{"formula": "an adatom of H on free-standing monolayer WSe2 (2H) under 2% biaxial tension", "xc": "r2SCAN+rVV10", "remark": "the same atoms are lower as another defect; not checked against measurements", "binding energy of the free neutral atom to the sheet (positive if bound) [eV]": 0.41}